DFT results

* VMoNi14 (Imm2): SevenNet-l3i5 (machine-learned potential) incompressibility 220 GPa
* Sr2TiPd3As4 (P-4m2, #115), Sr(Ti)^{0}, 40-atom cell: r2SCAN meta-GGA average DOS within approximately ±0.4 eV of the Fermi level 0.321 states/eV per atom
* CaCu6Sb4 (P3, #143), V(Cu)^{0} (7-fold site), 33-atom cell: DFT-LDA average DOS within approximately ±0.4 eV of the Fermi level 0.372 states/eV per atom
* AgBi2Se3Cl (P21/m), (010) surface, 10.2 Å film: DFT-LDA (remark: doubtful: it includes the strain energy of another functional's geometry) surface energy 0.55 J m-2